Calculated properties

Formula & System & Theory & Remark & Result & measured \\
\hline
amorphous SiO2/largely crystalline HfO2 with an oxide layer whose cations are 75% Sn and 25% Nd & - & DFT-r2SCAN & a learned potential made the glass & threshold-voltage change (ΔV_TH) -0.174 V; change in thickness on adding the layer 2.740 angstrom; E_form per cation w.r.t. crystalline oxide 0.425 eV & - \\
4H-SiC covered by Si0.7Zn0.3O1.7 & - & r²SCAN with hybrid band edges & a learned potential made the glass; this method failed a lab check: barrier for electrons & electron tunneling barrier 1.40 eV & - \\
YSn3 contact to Ge (110) & - & r²SCAN with HSE06 band edges & this method failed its lab check & Schottky barrier height for electrons 0.39 eV; Schottky barrier height for holes 0.26 eV & - \\
ZrGe2 contact to Cd2SeTe (001) & - & DFT-r2SCAN & - & interface energy 0.14 J/m^2 & - \\
CsPbCl3 (110)/cubic CdS (110) interface & - & r²SCAN+rVV10 with HSE06 band edges & - & VBO (CsPbCl3 − CdS) 0.59 eV & - \\
Ni2SbSe2 in bilayer form & - & r²SCAN+rVV10 & - & normal stiffness 83.1 GPa/nm; k_s 28.4 GPa/nm; vertical distance between the layers' facing surface atoms 2.658 angstrom & - \\
ML MoS2/ZrN (100) interface & - & r²SCAN+rVV10 & - & unrelaxed separation energy per unit area 1.228 J/m^2; interlayer distance 2.848 angstrom; contact work function 2.205 eV; vacuum level change (sheet-covered minus bare surface) 2.249 eV & - \\
largely disordered IrZr on a HfO2 substrate, with 4.5 O/nm² at the interface & - & r²SCAN with HSE06 band edges & a learned potential made the glass; doubtful & Schottky barrier height for holes 4.201 eV & - \\
Cr (110)/N-terminated Ti3AlN (111) (antiperovskite structure) & - & r²SCAN+rVV10 & - & separation work 4.12 J/m^2; interfacial work of adhesion (bounded above by 2γ of the metal) 4.12 J/m^2; Young's contact angle 72 deg; interfacial distance 1.20 angstrom & - \\
Ag (111) deposited on rhombohedral Al2O3 (01-12) & - & r²SCAN+rVV10 & - & minimum interfacial distance 2.38 angstrom; interface dipole 0.50 eV & - \\
Nb3Cu on a ZrO2 substrate & - & DFT-r2SCAN & a learned potential made the glass; this method failed a lab check: effective work function on HfO₂ & effective gate work function φ_m,eff 3.945 eV & - \\
Sr4As2O (001) deposited on Si3Ge (110) [diamond structure (100)] & - & r²SCAN+rVV10 & - & ideal work of separation (W_sep) 1.18 J/m^2; minimum interfacial distance 2.38 angstrom; interface dipole -1.45 eV & - \\
RuGa contact to 3C-SiC (001) & - & DFT-r2SCAN & - & interface energy 1.37 J/m^2 & - \\
In0.3125Al0.5625Ga0.125Sb/In0.3125Ga0.6875Sb on In0.3125Ga0.6875Sb(001) & - & HSE06 + spin-orbit coupling & - & CBO (In0.3125Ga0.6875Sb − In0.3125Al0.5625Ga0.125Sb) -0.638 eV; VBO (In0.3125Al0.5625Ga0.125Sb − In0.3125Ga0.6875Sb) -0.228 eV; calculated E_g(In0.3125Al0.5625Ga0.125Sb) 1.148 eV; calculated E_g(In0.3125Ga0.6875Sb) 0.282 eV & - \\
HfRu on InAs(001) & - & DFT-r2SCAN & - & interface energy 0.88 J/m^2 & - \\
HfRu (110) deposited on YScO3 (100) & - & r²SCAN+rVV10 & - & minimum interfacial distance 2.07 angstrom; interface dipole 1.59 eV & - \\
NiSi2 on Si(111), with segregated Mo & - & r²SCAN with HSE06 band edges & this method failed its lab check & Schottky barrier height for electrons 0.62 eV; Schottky barrier height for holes 0.50 eV & - \\
Cmcm LaRh(001) on Pca21 PtGeSe(010) & - & r²SCAN+rVV10 & this method failed a lab check: work of separation & ideal work of separation (W_sep) 1.83 J/m^2 & - \\
S in place of As or P at the interface of In0.5Ga0.5As on InP(001) & 1.43×10¹⁴ per cm² & DFT-HSE06 & - & energy to transfer the dopant from the InP interior to the interface -0.04 eV; energy to transfer the dopant from the In0.5Ga0.5As interior to the interface -0.06 eV; partition energy in In0.5Ga0.5As relative to InP 0.01 eV & - \\
chlorine interstitial at the NiSi(100)/Si(111) interface & 2D concentration of 1.3×10¹⁴ atoms per cm² & DFT-r2SCAN & another sort of site lies lower; the contact is strongly strained; a lone dopant may differ; an idealized interface; this method failed its lab check & segregation energy relative to bulk silicon -1.41 eV; energy to transfer the dopant from the NiSi interior to the interface -3.44 eV; energy to move the dopant from the silicon interior to the NiSi interior 2.03 eV & - \\
MoNi4 contact to β-Ga2O3 (100) & - & DFT-r2SCAN & - & interface energy 2.39 J/m^2 & - \\
Bi3Se4 (0001) deposited on CoSn2 (100) & - & r²SCAN+rVV10 & - & ideal work of separation (W_sep) 0.42 J/m^2; minimum interfacial distance 2.86 angstrom; contact potential V_c 0.02 eV & - \\
WC (10-10) deposited on trigonal Pr2O3 (0001) & - & r²SCAN+rVV10 & this method failed a lab check: work of separation & ideal work of separation (W_sep) 1.39 J/m^2 & - \\
GaSb/In0.25Al0.75Sb on GaSb(001) & - & HSE06 + spin-orbit coupling & - & CBO (In0.25Al0.75Sb − GaSb) 0.435 eV; VBO (GaSb − In0.25Al0.75Sb) 0.239 eV; calculated E_g(GaSb) 0.589 eV; calculated E_g(In0.25Al0.75Sb) 1.262 eV & - \\
I-42d AgGaS2(101) on Fd-3m Ge(110) & - & r²SCAN+rVV10 with HSE06 band edges & - & VBO (AgGaS2 − Ge) -1.58 eV; CBO (AgGaS2 − Ge) 0.02 eV & - \\
Y2BiO2 (001) deposited on SrNb2O6 (010) & - & r²SCAN+rVV10 & - & minimum interfacial distance 2.35 angstrom; interface dipole 0.76 eV & - \\
Cu (001)/Al2O3 (100) (β-gallia structure) & - & r²SCAN+rVV10 & this method failed a lab check: a work of adhesion's change between two substrates & separation work 0.62 J/m^2; interfacial work of adhesion (bounded above by 2γ of the metal) 0.62 J/m^2; Young's contact angle 134 deg & Cu on Al2O3 (α): work of adhesion 0.475 J/m² (solid metal, hydrogen atmosphere, high temperature, contact angle) \\
CuPd (110)/SrHfO3 (001) (orthorhombic perovskite structure) & - & r²SCAN+rVV10 & this method failed a lab check: a work of adhesion's change between two substrates & separation work 1.36 J/m^2; interfacial work of adhesion (bounded above by 2γ of the metal) 1.36 J/m^2; Young's contact angle 108 deg & - \\
Si–SiGe (37.5% Ge) heterointerface on a (001) Si0.25Ge0.75 substrate & - & HSE06 + spin-orbit coupling & - & CBO (Si0.625Ge0.375 − Si) 0.315 eV; VBO (Si − Si0.625Ge0.375) -0.178 eV; calculated E_g(Si) 0.627 eV; calculated E_g(Si0.625Ge0.375) 0.765 eV & - \\
S substituting for Si at the C49-TiSi2(010)/Si(001) interface & 2D concentration of 1.69×10¹⁴ atoms per cm² & DFT-r2SCAN & a nearly equal site gives another shift; an idealized interface; this method failed its lab check & dopant-induced shift of the electron Schottky barrier -0.04 eV & - \\
LaPt2 (111) deposited on ZnO2H2 (010) & - & r²SCAN+rVV10 & - & minimum interfacial distance 2.43 angstrom; interface dipole -0.83 eV & - \\
TaTe2 (20-1)/InSe (0001) (P-6m2) interface & - & r²SCAN+rVV10 with HSE06 band edges & this method failed a lab check: a barrier's change between two metals on one substrate & Schottky barrier height for electrons 0.39 eV; Schottky barrier height for holes 0.71 eV & - \\